Calculated properties

DD-r²SCAN run on baddeleyite-type hafnia, V_O–Si_Hf, O site in a shell of 3 Hf, mean radius 2.08 Å, charge states 0 and -1 with net moments of 0 μB and 1 μB respectively (remark: one vibration describes it poorly; the host also self-traps holes; such values missed their lab check) finished: emission width at 0 K (hole capture at charge -1) = 0.39 eV
HISS run on 4H-silicon carbide (P6_3mc), O_i–V_Si, h configuration on the Si sublattice, M(q = 0) = 0 μ_B, M(q = -1) = 1 μ_B (remark: the same atoms are lower as another defect; the spin is unsure; may be a broken-symmetry spin state; such values missed their lab check) finished: emission width at 0 K (electron capture at charge 0) = 0.35 eV, emission width at 0 K (hole capture at charge -1) = 0.42 eV